Calculated properties

Task: estimate the r2SCAN result for Zn diffusion along the (101̄3)[12̄10] symmetric tilt grain boundary in hcp Ru (remark: this method missed its lab check).
Answer: migration energy of the Zn–vacancy pair on Ru sites along [12̄10] 1.28 eV and migration energy of the Zn–vacancy pair on Ru sites along [303̄2̄] 3.06 eV